Calculated properties

Task: estimate the r2SCAN result for a (0001)-oriented Li8In3 surface [No. 166].
Answer: surface energy 0.63 J/m2

Task: estimate the r²SCAN+rVV10 result for the (100) surface of Mg2Zn3SeS4 [I-4m2].
Answer: surface energy 0.67 J/m2

Q: What does PBEsol give for the (10-14) surface of AgSbTe2 [R-3m]?
A: The surface energy is 0.30 J/m2.

Q: What does r2SCAN give for a (010)-oriented Pr2SiN3 surface [No. 64]?
A: The surface energy is 0.93 J/m2.

Task: estimate the r2SCAN result for a (11-3)-oriented CaLaFeSnO6 surface [No. 7].
Answer: surface energy 1.25 J/m2

Q: What does r2SCAN give for a (101)-oriented La2Ni4GeP3 surface [No. 99] (spin-paired calculation)?
A: The surface energy is 1.16 J/m2.

Q: What does r2SCAN give for the (102) surface of NdPt2AlSi [P4/nmm]?
A: The surface energy is 1.47 J/m2.

Q: What does r2SCAN give for the (101) surface of NiBeP [Pnma] (no spin)?
A: The surface energy is 1.03 J/m2.

Q: What does r2SCAN give for the (001) surface of Zr3B4 [Immm]?
A: The surface energy is 1.63 J/m2.

Task: estimate the r2SCAN result for a (210)-oriented CsCl-type GdCd surface.
Answer: surface energy 1.09 J/m2

Task: estimate the r2SCAN result for a (112)-oriented YCu6Al6 surface [No. 71].
Answer: surface energy 1.71 J/m2

Q: What does r2SCAN give for a (112)-oriented Mg2Si5N8 surface [No. 31] (remark: may be polar)?
A: The surface energy is 2.12 J/m2.